Calculated properties

sX-LDA run on AlGaPSb (space group P3m1, no. 156), neutral gallium-on-phosphorus antisite defect (site 1 of 3), 48-atom cell (remark: doubtful: the moment doesn't fit the electron count, so bands are partly filled on this k-mesh) finished: theoretical HOMO-LUMO gap = 0.000 eV, total magnetic moment per cell = 1 μ_B, maximum local spin moment = 0.194 μ_B
N12 run on CuAg5Sc6 (space group Immm, no. 71), neutral vacant scandium site (next to 6 Ag, 2 Cu and 6 Sc), 24-atom cell finished: DOS near EF (about ±0.4 eV) = 1.022 states/eV per atom
HSE12s run on Cu2LiSi (space group Fm-3m, no. 225), (110) facet, 4.0 Å film finished: theoretical VBM–CBM gap = 0.00 eV
BEEF-vdW run on InPtTi (space group P-62m, no. 189) finished: net magnetization = 0.15 μB/atom